First-principles data

Task: estimate the r²SCAN+rVV10 result for the reaction Ca-O + HF → Ca-F + H-O of one molecule with one Ca-O bond in amorphous CaMgSi2O6 (at one 2.29 Å bond picked for a low transition state, with the attacked Ca bonded to 7 O, and the leaving O to 1 Si, 1 Mg and 1 Ca at angles of 93° and 143° to the bond, in the product) (remark: a learned potential made the glass; other bonds change too; the molecule falls apart with no barrier).
Answer: Bader charge of the attacked Ca 1.65 e, Bader charge of the leaving O -1.54 e, Bader charge of the molecule's F -0.84 e and Bader charge of the transferred H 0.69 e